DFT results

Compound, Space group, System, Method, Electronic density of states near the Fermi level (within about 0.4 eV) [states/eV per atom]
Co₂AlSi₂, P3̄m1, "Ni_Co defect, 1 in every 18 substituted", HSE06, 0.216
Sc₂Pt₉Zn, P4/mmm, "neutral Hᵢ defect, supercell of 24 atoms", WC, 0.614